Calculated properties

rhombohedral Ba4HfO6 (R-3c, no. 167), (10-11) slab, outermost layer Ba, subsurface O, from the bulk band edges | HSE | ionization potential 4.59 eV
triclinic Al2Si2O5(OH)4 (P1, no. 1) | r2SCAN+rVV10 | single-layer thickness (outermost atoms, center to center) 5.25 Å | stacking period per layer in the parent crystal 7.06 Å | minimum interlayer atom–atom distance 1.99 Å
hexagonal Mn3Ni (P63/mmc, no. 194), (10-10) slab, outermost layer 2 Mn, subsurface MnNi | r²SCAN | site-projected magnetic moment of the outermost Mn atoms 3.80 μ_B | site-projected magnetic moment of the outermost Ni atoms 0.36 μ_B
InP, Ga incorporated on the P sublattice (GaP) | HSE | (0/-) level relative to the valence band maximum 0.77 eV | (0/-) level's depth below the conduction band minimum 0.58 eV | (-/2-) level relative to the valence band maximum 1.07 eV | (-/2-) level's depth below the conduction band minimum 0.28 eV
Sr0.257Sn0.743Te (Fm-3m, no. 225), random alloy | HSE | energy of the lowest conduction band near the k-point (0.37, 0.37, 0.1) above the valence-band top 1.62 eV
Cd4BeS5 (I-4), (100) surface, ending in Cd over S | r²SCAN | vertical relaxation of surface cadmium (negative towards the centre of the slab) -0.93 Å
tetragonal Ga2SiSe (I-42d, no. 122), Sn incorporated on the Ga sublattice (SnGa) | r2SCAN with HSE06 band edges | unpaired-electron count n_unp at a net charge of +1 0.00 | unpaired-electron count n_unp at a net charge of 0 1 | unpaired-electron count n_unp at a net charge of -1 0.00
Ca4LaO(BO3)3 (Cm), Ca vacancy, site 4b at 0.13 0.32 0.34, in the growth that favours it most | r2SCAN with HSE06 band edges (remark: further charges may be stable) | formation energy (charge +2, Fermi level at VBM) 4.44 eV | formation energy (charge -1, Fermi level at VBM) 4.54 eV | formation energy (charge -2, Fermi level at VBM) 6.62 eV